a single Os adatom on the Rh(110) surface was studied in PBEsol (remark: functionals disagree on its spin), where its distance to the closest Rh atom at the transition state for the easiest surface hop equals 2.31 angstrom, its adatom height at the transition state of the easiest hop, relative to the clean surface's outermost atom equals 0.86 angstrom, its net Bader charge at the saddle point of the lowest-energy hopping path equals 0.06 e and its adatom spin moment magnitude (Hirshfeld) at the lowest-barrier hopping saddle point equals 0.00 Bohr magnetons.